At the r2SCAN meta-GGA level, CdSb2PbO6 [R3] shows a static dielectric constant of 11.
According to r2SCAN meta-GGA, Ag3TiF7 [R3m] (uniaxial strain ∥ [11-20]: +2%) has a static dielectric constant of 9.
At the r2SCAN meta-GGA level, Rb2Sc2F4Br3Cl [I4mm] (-4.5% (001) biaxial strain, out-of-plane dimension fixed) shows a static dielectric constant of 7.
According to DFT (PBEsol), Tl2SnMg2Te4 [C2/m] (remark: doubtful) has a static dielectric constant of 47.
In experiments on unstrained Ta2O5 (phase not stated), the static permittivity is 26 (approximate). According to DFT (PBEsol), Ta2O5 (tantalum pentoxide) [Cmmm] (shear strain of +1.5% between the [001] and [100] directions) (remark: doubtful: two programs disagree under PBEsol) has a static dielectric constant of 122.
According to r2SCAN meta-GGA, CsRb2MgCl5 [Immm] has a static dielectric constant of 6.
According to DFT (PBEsol), RbCaCO3F [P-6m2] has a static dielectric constant of 8.
According to r2SCAN meta-GGA, BaPb3O4 [I4mm] (+1.5% uniaxial deformation along [100], cell otherwise fixed) has a static dielectric constant of 17.
At the r2SCAN meta-GGA level, PdPbBr6 [R-3m] (remark: doubtful) shows a static dielectric constant of 15.
According to r2SCAN meta-GGA, ScInW2O8 [P-3m1] (at p = 6 GPa) has a static dielectric constant of 11.
At the r2SCAN meta-GGA level, Na3Ag2AuC6 [C2/m] shows a static dielectric constant of 6.
According to DFT (PBEsol), CsC2O2 [C2/m] (+2.4% uniaxial strain along [010]) has a static dielectric constant of 7.
At the DFT (PBEsol) level, CsCaP [P4/nmm] (-0.5% biaxial strain parallel to (001)) shows a static dielectric constant of 13.
According to r2SCAN meta-GGA, AlB4N5 [I-4m2] (-1.5% biaxial strain parallel to (001)) has a static dielectric constant of 8.
At the DFT (PBEsol) level, Cd3S2Se [Cmc21] (remark: doubtful) shows a static dielectric constant of 10.
Experiment gives unstrained CaO (Fm-3m) a static permittivity of 11.8 (283 K, at 2 MHz). According to r2SCAN+D4, rock-salt CaO [Fm-3m] (+5.4% shear strain between [110] and [001]) has a static dielectric constant of 14.
According to DFT (PBEsol), CsRb2Au3As2 [R-3m] (remark: doubtful) has a static dielectric constant of 14.
At the DFT (PBEsol) level, NaLa2TaS6 [P21/c] (remark: doubtful) shows a static dielectric constant of 34.
At the DFT (PBEsol) level, Li4BaSb2 [R-3m] (remark: doubtful) shows a static dielectric constant of 19.
According to DFT (PBEsol), In3AuO6 [P-1] has a static dielectric constant of 14.
At the DFT (PBEsol) level, NaAgPtH6 [P312] shows a static dielectric constant of 16.
According to DFT (PBEsol), LaYSe3 [Pnma] has a static dielectric constant of 21.
According to DFT (PBEsol), Y3BiO2S4 [Cm] has a static dielectric constant of 31.
According to DFT (PBEsol), Cs2Mg2Si2O7 [P-31m] has a static dielectric constant of 11.
According to SOGGA11, SrCF [C2/m] has a static dielectric constant of 18.
Experiment gives Ca2P2O7 (α, P21/c) a static permittivity of 7.8 (ceramic, microwave frequency). According to r2SCAN meta-GGA, Ca2P2O7 (calcium pyrophosphate) [C2/m] has a static dielectric constant of 7.
At the r2SCAN meta-GGA level, Cs3RbTe2 [P-4m2] (+0.75% biaxial strain parallel to (001)) shows a static dielectric constant of 6.
According to DFT (PBEsol), MgCdGe2P3As [P1] (remark: doubtful) has a static dielectric constant of 14.
According to r2SCAN meta-GGA, K4IBrCl2F4 [Amm2] has a static dielectric constant of 7.
According to DFT (PBEsol), HfTi2SiC4 [P3m1] (+1.6% biaxial strain in the (0001) plane) (remark: doubtful) has a static dielectric constant of 28.
According to DFT (PBEsol), Ba2PtO4 [Pbam] (remark: doubtful) has a static dielectric constant of 15.
According to DFT (PBEsol), Ba4Tl3InBi4 [Cm] (on the lattice of Ba4Tl3InSb4) (remark: doubtful) has a static dielectric constant of 20.